r2SCAN meta-GGA run on low-density non-crystalline InGaZnO4 (mass density 5.24 g/cm³), Zn atom (bonded to 4 O; 2.66 Å from the defect) at interstitial H (charge -1; as H on metal; nearest metals Ga at 1.6 Å, Ga at 1.8 Å, Ga at 2.6 Å, Zn at 2.7 Å and Zn at 3.4 Å) (remark: such values missed their lab check; a learned potential made the glass; usually not the lowest form at this charge) finished: quadrupole coupling C_Q of ⁶⁷Zn = 20.4 MHz, field-gradient asymmetry η = 0.84
HSE06 on r2SCAN geometries run on amorphous In-Ga-Zn-O (In:Ga:Zn = 1:3:6), Zn atom (bonded to 4 O; 3.56 Å from the defect) at an O vacancy (charge +2; the missing O was bonded to 2 Ga and 2 Zn; nearest metals Zn at 2.4 Å, Ga at 2.4 Å, Zn at 2.5 Å, Ga at 3.0 Å and Zn at 3.1 Å) (remark: such values missed their lab check; a learned potential made the glass; the sign means little, as η is near 1) finished: quadrupole coupling C_Q of ⁶⁷Zn = 21.2 MHz
LAK on r2SCAN geometries run on amorphous In-Ga-Zn-O (In:Ga:Zn = 4:2:3), Zn atom (bonded to 4 O at 1.93 to 2.01 Å), undefected host, quenched structure no. 1 (remark: such values missed their lab check; a learned potential made the glass; the sign means little, as η is near 1) finished: quadrupole coupling C_Q of ⁶⁷Zn = 14.1 MHz
r2SCAN meta-GGA run on amorphous In-Ga-Zn oxide (In:Ga:Zn = 5:1:3), Zn atom (bonded to 4 O; 2.99 Å from the defect) at an O vacancy (charge +2; the missing O was bonded to 1 Ga and 2 Zn; nearest metals Zn at 2.4 Å, Ga at 2.5 Å, Zn at 2.7 Å, Zn at 3.0 Å and Zn at 3.4 Å) (remark: such values missed their lab check; a learned potential made the glass; includes a lasting rearrangement of the glass) finished: quadrupole coupling C_Q of ⁶⁷Zn = 23.6 MHz, field-gradient asymmetry η = 0.60